Within RPBE//r2SCAN+rVV10, the reaction O-Zr(C5H5)(NMe2)2* + H → O-Zr(C5H5)(NMe2)* + HNMe2 (ligand's removal by a hydrogen atom; following O-H* + ZrCp(NMe2)3 → O-Zr(C5H5)(NMe2)2* + HNMe2; the grafted Zr is bonded to one O of the surface) on α-cristobalite SiO2(101) with 4.9 Q3 silanols (single Si-OH) per nm² (1.63 nm² cell) (remark: not checked against measurements; the surface has already gained unpaired spins) is found to have an activation barrier from the adsorbed state of 0.05 eV.

Within r2SCAN-D4//ωB97X-D3(BJ), the gas-phase dissociative ionization e⁻ + SnMe(NH2)3 → SnMe(NH2)2 + NH2⁺ + 2 e⁻ (remark: not checked against measurements) is found to have a thermochemical onset at 0 K of 13.94 eV.